{"formula": "3C-silicon carbide", "case": "platinum incorporated on the carbon sublattice, defect charge +1, spin magnetic moment 1 μ_B", "xc": "r²SCAN", "platinum–silicon distance for the 3 closest silicon neighbors [Å]": 2.24, "Pt–Si bond-stretching force constant (3 nearest Si neighbours) [eV/Å²]": 14.5, "interatomic distance r(Pt–Si) to the 4th closest Si atom [Å]": 2.28, "Pt–Si stretching force constant for the 4th nearest Si atom [eV/Å²]": 12.8}
{"formula": "diamond cubic silicon", "case": "platinum interstitial, charge state q = 0", "xc": "GGA-PBEsol", "remark": "from a small supercell, whose images affect the defect strongly; rough, as it relaxed to another structure than r2SCAN's; that move may be an artifact of one k-point; rough, as its distortion may be an artifact of one k-point", "shortest Pt–Si interatomic distance [Å]": 2.38, "2nd to 3rd shortest Pt–Si interatomic distance [Å]": 2.40, "platinum–silicon separation for the 4th to 6th closest neighbouring silicon atoms [Å]": 2.44, "interatomic distance r(Pt–Si) to the 7th closest Si atom [Å]": 3.03}